{"formula": "ordered Hf₀.₅Ti₀.₅Br₃", "sg": "P-31m", "xc": "HSE06+D3(BJ)", "remark": "doubtful", "largest atomic spin magnetic moment [μB]": 1.152}